[ωB97X-D3(BJ)] oxidative addition (OA) saddle point of the gas-phase reaction Pt(CH2CHCH2)2 + CH4 → PtH(CH2CHCH2)2(CH3), on the singlet potential energy surface: C-H distance (breaking bond) = 1.54 Å, C-H Mayer bond order (breaking bond) = 0.43, Pt-C distance (forming bond) = 2.22 Å, Pt-C Mayer bond order (forming bond) = 0.56, Pt-H distance (forming bond) = 1.60 Å, Pt-H Mayer bond order (forming bond) = 0.57
[ωB97X-D3(BJ)] transition state of the gas-phase abstraction Cu(Me-amd) + O → Cu(CH3NC(CH2)NCH3) + OH, triplet path; Me-amd: N,N'-dimethylacetamidinate: C-H distance (breaking bond) = 1.34 Å, C-H Mayer bond order (breaking bond) = 0.51, O-H distance (forming bond) = 1.21 Å, O-H Mayer bond order (forming bond) = 0.47
[ωB97X-D3(BJ)] gas-phase abstraction TS connecting the reactants Ta(CH3)3Cl2 + CH3 to the products Ta(CH2)(CH3)2Cl2 + CH4, doublet-state reaction: C-H distance (breaking bond) = 1.30 Å, C-H Mayer bond order (breaking bond) = 0.56, C-H distance (forming bond) = 1.41 Å, C-H Mayer bond order (forming bond) = 0.48
[ωB97X-D3(BJ)] reactant complex of the gas-phase reaction MoH2Cp2 + Si(OCH3)(OSiH3)3 → MoH(OSi(OSiH3)3)Cp2 + CH4, singlet; second reactant: a molecular model of a methoxy group; surface modeled: silica: C-H distance (bond that the reaction forms) = 3.31 Å, C-H Mayer bond order (bond that the reaction forms) = 0.00
[ωB97X-D3(BJ)] reactant complex of the gas-phase abstraction Ta((CH3)3CN)(N(CH3)2)3 + CH3 → Ta(CH3C(CH2)(CH3)N)(N(CH3)2)3 + CH4, total electron spin 1/2: C-H distance (bond that the reaction breaks) = 1.10 Å, C-H Mayer bond order (bond that the reaction breaks) = 0.96, C-H distance (bond that the reaction forms) = 3.63 Å, C-H Mayer bond order (bond that the reaction forms) = 0.00
[ωB97X-D3(BJ)] the gas-phase abstraction Si(OCH3)4 + OH → Si(OCH2)(OCH3)3 + H2O: C-H distance (reacting bond in the first reactant) = 1.10 Å, C-H Mayer bond order (reacting bond in the first reactant) = 0.97, Hirshfeld charge on the C at the reaction site in the first reactant = -0.02 e
[ωB97X-D3(BJ)] gas-phase abstraction Mo((CH3)3CN)2Cl2 + H → Mo(CH3C(CH2)(CH3)N)((CH3)3CN)Cl2 + H2: C-H distance (reacting bond in the first reactant) = 1.10 Å, C-H Mayer bond order (reacting bond in the first reactant) = 0.97, Hirshfeld charge on the Mo in the first reactant = 0.70 e, Hirshfeld charge on the C at the reaction site in the first reactant = -0.11 e
[ωB97X-D3(BJ)] product complex of the gas-phase abstraction Ti(CH3CH(CH3)O)4 + OH → Ti(CH3CH(CH3)O)3(CH3C(CH3)O) + H2O, total electron spin 1/2: C-H distance (bond that the reaction breaks) = 2.17 Å, C-H Mayer bond order (bond that the reaction breaks) = 0.09, O-H distance (bond that the reaction forms) = 0.98 Å, O-H Mayer bond order (bond that the reaction forms) = 0.93
[ωB97X-D3(BJ)] entrance complex for the Ga(CH3CH)(C2H5)2 + NH3 abstraction channel of the gas-phase Ga(C2H5)3 + NH2 reaction, total electron spin 1/2: C-H distance (bond that the reaction breaks) = 1.09 Å, C-H Mayer bond order (bond that the reaction breaks) = 0.95, N-H distance (bond that the reaction forms) = 3.22 Å, N-H Mayer bond order (bond that the reaction forms) = 0.00
[ωB97X-D3(BJ)] transition state of the gas-phase abstraction Rh(EtCp)(CO)2 + O → Rh(cyclo[C(CHCH3)CHCHCHCH])(CO)2 + OH, triplet pathway: C-H distance (breaking bond) = 1.29 Å, C-H Mayer bond order (breaking bond) = 0.55, O-H distance (forming bond) = 1.23 Å, O-H Mayer bond order (forming bond) = 0.44